DFT results

LDA+U run on Cs2VF6 (Fm-3m, cubic) finished: calculated largest energy gap near the Fermi level = 3.541 eV, calculated energy separation between the highest filled and lowest empty states = 0.000 eV
HSE06 run on Ba2Pt4NiGe3 (P-4m2, tetragonal), neutral V(Ge) defect (5-fold site), 30-atom cell finished: DOS within ~0.4 eV of EF = 0.490 states/eV per atom
PET-OMat-S (machine-learned potential) run on Ru5Rh7 (P2/m, monoclinic), Pd(Rh) defect (next to 5 Rh and 7 Ru), 1 in 14 finished: substitution energy = 0.41 eV
HSE06 run on CoCu5Al4 (C2/m), (010) surface, 4.0 Å film (remark: doubtful) finished: DOS within ~0.2 eV of EF = 0.383 states/eV per atom
HSE06 run on Sr2Zn3 (Cmce, orthorhombic) finished: DOS within ~0.2 eV of EF = 0.391 states/eV per atom
HSE03 run on ZrPdAg (P63/mmc), (11-20) surface, 9.4 Å film finished: workfunction = 4.00 eV
PET-OMat-S (machine-learned potential) run on Ca2Ag4Al5 (Fmmm, orthorhombic), Cd(Al) defect (site 3 of 3), 1 in 15 finished: substitution energy = 0.07 eV
mBEEF run on Sn6S2SeTe3 (C2/m, monoclinic), Po(Te) defect (site 2 of 2), 1 in 9 (remark: doubtful: it includes the strain energy of another functional's geometry) finished: substitution energy = 0.36 eV
PBEsol run on strontium lutetium oxide (Cmcm, orthorhombic), In(Sr) defect, 1 in 4 finished: substitution energy = 4.66 eV
PBEsol run on (010)-oriented aluminium niobate surface (C2/c, monoclinic), 10.1 Å film finished: surface formation energy = 1.73 J/m^2
r2SCAN run on cubic SrTiO3 (Pm-3m), Y substituting for Ti, 1 in 8 finished: a = 3.967 Å, average distance from the dopant site to its 6 nearest neighbors = 2.125 Å, per-atom volume change ΔV/V0 = 4.659 %
rVV10 run on Ta2BSe2 (R-3m, rhombohedral), 2D slab, 3 layers finished: DOS within ~0.2 eV of EF = 0.365 states/eV per atom